Simulation summary

r²SCAN predicts that CeHfO₄ (cerium hafnium oxide) (space group P2₁, monoclinic) has a calculated density of 8.47 g/cm3, a ΔE vs. competing phases of 88 meV/atom and a crystal binding energy relative to isolated atoms of 7.29 eV atom⁻¹.
r²SCAN predicts that LiBa₂NiN₂ (lithium barium nickel nitride) (space group Pmmm, orthorhombic) has a calculated density of 5.18 g/cm3, a ΔE vs. competing phases of 46 meV/atom, a crystal binding energy relative to isolated atoms of 3.83 eV atom⁻¹ and a DOS at the Fermi level of 0.24 per eV per atom.